First-principles data

Calculations on a neutral O vacancy in O3SZn4 in I-42m with r2SCAN meta-GGA yield a total magnetic moment difference (cell with one vacancy minus perfect cell) of 0.00 μB. Calculations on a neutral Hg vacancy in ordered Hg0.5Cd0.5Te0.25Se0.75 in C2 with r2SCAN+rVV10 yield a total magnetic moment difference (cell with one vacancy minus perfect cell) of 0.00 μB. Calculations on a neutral O vacancy in Li2In2W3TeO16 in P2 with r2SCAN meta-GGA yield a total magnetic moment difference (cell with one vacancy minus perfect cell) of 0.00 μB. Calculations on a neutral O vacancy in Ge3O8Ti in P3_121 with HSE06 hybrid DFT yield a total magnetic moment difference (cell with one vacancy minus perfect cell) of 0.00 μB.